{"formula": "chalcopyrite copper gallium telluride", "sg": "No. 122", "xc": "r2SCAN+rVV10", "κL along the highest-κ direction at 300 K (r2SCAN, BTE) [W m⁻¹ K⁻¹]": 13.16, "ΔκL/κL from natural to isotopically pure composition (r2SCAN+vdW, 300 K) [%]": 2.08}
{"formula": "YCu2ScTe4", "sg": "P2/m", "xc": "AMSET without the carriers' screening of phonons (r2SCAN's bands fitted to HSE06's, with spin-orbit coupling)", "hole mobility at 300 K (AMSET) [cm2/V·s]": 146, "AMSET power factor S²σ at optimal hole doping at 300 K [μW/(cm K²)]": 6.5, "S (AMSET, p = 10¹⁹ cm⁻³, T = 300 K) [μV K⁻¹]": 171, "peak p-type ZT at 300 K with an assumed lattice thermal conductivity": 0.13, "AMSET hole mobility along the second-best axis at 300 K [cm2/V·s]": 103, "Fröhlich scattering rate for holes in the pristine material at 300 K [per ps]": 41.6}
{"formula": "MgNi4O8", "sg": "R-3m", "case": "temperature: 300", "xc": "Boltzmann equation in r2SCAN+U", "mean relative phonon linewidth at 300 K (r2SCAN+U) [%]": 0.6, "wave-like tunneling fraction of the lattice thermal conductivity at 300 K from the Boltzmann transport equation with r2SCAN+U [%]": 0.91}
{"formula": "chalcopyrite copper gallium sulfide", "xc": "r2SCAN's bands fitted to HSE06's (with spin-orbit coupling)", "Eg used (HSE06+SOC) [eV]": 2.20}